First-principles data

crystal & symmetry & case & functional & ground-state q$_{Bader}$(O) [e] & shift in the QTAIM atomic charge of O from its value in the defect-free crystal [e] \\
\hline
monoclinic hafnium dioxide & P2$_{1}$/c, no. 14 & bromine substitutional on oxygen, charge -1, on the O site with 3 Hf at 2.04 to 2.14 Å, atom: O with 3 Hf at 2.01 to 2.20 Å and 1 Br at 2.60 Å, 2.6 Å from the defect & r2SCAN & -1.29 & 0.00 \\